DFT results

[LDA] polar orthorhombic Hf₀.₅Zr₀.₅O₂ with Ge substituting for 6.25% of the cations, clamped to the polar phase's (001) plane at 0% biaxial strain, in its own lowest orientation, one quasi-random Hf15Zr15Ge2O64 cell (remark: not checked against measurements): computed bandgap energy (counting any defect levels) = 3.7 eV
[r2SCAN-D4//ωB97X-D3(BJ)] gas-phase dissociation Y(EtCp)3 → Y(EtCp)2 + EtCp (remark: not checked against measurements): bond strength (BDE, 0 K) = 3.82 eV
[HSE06 ΔSCF on r2SCAN+rVV10 geometries] 4H-SiC(0001), with one H on each top Si atom: Si 2p3/2 core-level binding energy of an interior atom about 4 Å below the surface (relative to vacuum, calibrated against one experimental peak) = 105.64 eV, C 1s core-level binding energy of an interior atom about 4 Å below the surface (relative to vacuum, calibrated against one experimental peak) = 288.04 eV
[r2SCAN] W substitution for Ni at the (110) TB in MnP-type NiSi, most stable site, one solute atom per 0.68 nm²: nearest Si neighbour distance from the W solute = 2.40 angstrom, nearest Ni neighbour distance from the W solute = 2.61 angstrom, Bader charge of solute W = 0.21 e, Voronoi cell volume of the W solute = 12.6 Å^3
[PBEsol] interstitial nitrogen at the (210)[001] Σ5 symmetric tilt grain boundary of L1₂ Al₃Sc, one solute atom per 1.12 nm² (remark: not checked against measurements): ΔW_sep per solute atom (Rice-Wang), as-cleaved solute site, negative for embrittlement = -0.07 eV
[PBE0-D4//rev-vdW-DF2] solid Pd(C8H8NO)2 (C8H8NO has SMILES CC([O-])=Cc1ccccn1), molecular crystal, space group P21/c, 2 formula units per primitive cell (remark: the same calculation in rev-vdW-DF2 missed its lab check on differences between like compounds): vibrationless sublimation energy Δ_subE at 0 K = 144.5 kJ/mol, enthalpy change on sublimation at 298 K = 140.8 kJ/mol, van der Waals (D4) contribution to the static-lattice sublimation energy = 167.5 kJ/mol
[PBEsol ΔSCF on r2SCAN geometries] alpha-Al2O3 (R-3c), Ga on Al's site next to a vacancy of O, charge +2, atom: Al with 5 O at 1.78 to 1.93 Å, 2.2 Å from the defect (remark: such values missed their lab check, which had only other elements): Al 2p core-level shift relative to the perfect crystal = 1.02 eV
[HSE06 on r2SCAN geometries] amorphous In-Zn-O with In:Zn = 1:3, Zn atom (neighbours O at 1.94, 1.98 and 2.04 Å; nearest metal Zn at 2.82 Å; 1.9 Å from the defect) with the most spin in its sphere at an O vacancy (charge +1; the missing O was bonded to 1 In and 3 Zn; nearest metals Zn at 1.9 Å, Zn at 1.9 Å, Zn at 2.5 Å, In at 2.6 Å and In at 3.3 Å) (remark: not checked against measurements; a learned potential made the glass; it may ionize in a larger cell; the isotropic part lacks core polarization; this form is never the stable one in HSE06): Fermi contact term a_iso for ⁶⁷Zn = 244 MHz, principal ⁶⁷Zn hyperfine coupling constant of smallest magnitude = 235 MHz, ⁶⁷Zn hyperfine principal value (intermediate in magnitude) = 237 MHz, largest-magnitude principal value of the ⁶⁷Zn hyperfine tensor = 260 MHz
[LAK on r2SCAN geometries] amorphous mixed oxide of indium, gallium and zinc in the atomic proportions 4:1:1, O atom (of a hydroxyl; neighbours Zn at 1.92 Å (which has 5 O), In at 2.26 Å (5 O); H at 0.974 Å; 0.97 Å from the defect) at interstitial H (charge -1; as a hydroxyl; nearest metals Zn at 2.5 Å, In at 2.8 Å, In at 2.8 Å, Ga at 3.0 Å and Ga at 3.1 Å) (remark: such values missed their lab check; a learned potential made the glass; it may ionize in a larger cell; metals trap two of the electrons, and in HSE06 such forms are almost never as stable as charge +1): ¹⁷O QCC (C_Q) = -6.15 MHz, quadrupole asymmetry parameter η = 0.47
[r2SCAN] amorphous mixed oxide of indium, gallium and zinc in the atomic proportions 10:1:1, O atom (bonded to 3 In and 1 Zn; 2.86 Å from the defect) at an O vacancy holding two H (charge +2; as one H on metal and a hydroxyl; the missing O was bonded to 3 In and 1 Zn; nearest metals In at 1.9 Å, In at 2.3 Å, Zn at 2.6 Å, In at 2.8 Å and In at 3.4 Å) (remark: such values missed their lab check; a learned potential made the glass; the sign means little, as η is near 1): ¹⁷O QCC (C_Q) = -3.99 MHz, quadrupole asymmetry parameter η = 0.99
[PBEsol] polar orthorhombic (Pca21) Hf₀.₅Zr₀.₅O₂ with Dy on 6.25% of the cation sites and compensating vacancies on 1.56% of the O sites, stress-free, one quasi-random Hf15Zr15Dy2O63 cell, single domain, axis 1 the long one and 3 along the polarization as counted from fluorite (remark: not checked against measurements): C11 = 360 GPa, C22 = 370 GPa, C33 = 365 GPa, C23 = 125 GPa, C13 = 116 GPa, C12 = 146 GPa
[r2SCAN+rVV10] free-standing ZrO₂ slab (parent phase: tetragonal P42/nmc, orientation: (112), cation layers: 5), indexed on a 3.6 × 3.6 × 5.2 Å cell, bare, held to its symmetry (remark: not checked against measurements; keeps its phase only while its symmetry is held; the k-mesh can miss a band edge): E_vac − E_CBM(bulk) averaged over both faces = 1.96 eV